Computed values

HSE06 hybrid DFT predicts that Ti replacing Nb in Ta<sub>2</sub>NbW<sub>5</sub> [No. 115] (1 out of 4) has a substitution energy E<sub>sub</sub> of 0.3 eV.

r2SCAN meta-GGA gives Al replacing Mg in MgNiAu<sub>6</sub> [No. 123] (1 out of 4) a substitution energy E<sub>sub</sub> of 0.8 eV.

PET-OMAD-S (machine-learned potential) predicts that Zr replacing vanadium in L12 VCo<sub>3</sub> (1 out of 8) has a substitution energy E<sub>sub</sub> of 0.3 eV.

HSE06 hybrid DFT gives B replacing Ge (site 2 of 3) in ordered Sn<sub>0.25</sub>Ge<sub>0.75</sub>Te [No. 6] (1 out of 12) (remark: doubtful: it includes the strain energy of another functional's geometry) a substitution energy E<sub>sub</sub> of 2.6 eV.

DFT-LDA predicts that Sb substituting for Se (site 3 of 4) in TiSnS2Se2 [P3m1] (1 in 16) (remark: doubtful) has a substitution energy E<sub>sub</sub> of 1.0 eV.

SOGGA predicts that S replacing P in W<sub>3</sub>P [No. 5] (1 out of 8) has a substitution energy E<sub>sub</sub> of 1.3 eV.

PET-OMat-S (machine-learned potential) predicts that Lu substituting for Y (17-fold site) in YSi3 [I4/mmm] (1 in 8) has a substitution energy E<sub>sub</sub> of 0.3 eV.

WC gives Mo replacing Ta in TaWSi [No. 62] (1 out of 8) (remark: doubtful: it includes the strain energy of another functional's geometry) a substitution energy E<sub>sub</sub> of 0.7 eV.